the reaction Ru(C6H6)(chd)* → Ru(C6H6)* + chd* on Ru(0001) precovered with 7.5 O per nm² (1.59 nm² cell, chd: 1,3-cyclohexadiene) was studied in r²SCAN+rVV10//rev-vdW-DF2 (remark: the same calculation in rev-vdW-DF2 missed its lab check on clean surfaces' barriers), where its E_TS − E_IS, with the adsorbed reactant as initial state equals 3.70 eV and its transition-state level on the energy profile, with the gas-phase reactant as zero equals 1.94 eV. Within r²SCAN+rVV10//rev-vdW-DF2, MoOBr* → MoO* + Br* on Mo(321) (remark: the same calculation in rev-vdW-DF2 missed its lab check) is found to have an E_TS − E_IS, with the adsorbed reactant as initial state of 0.02 eV.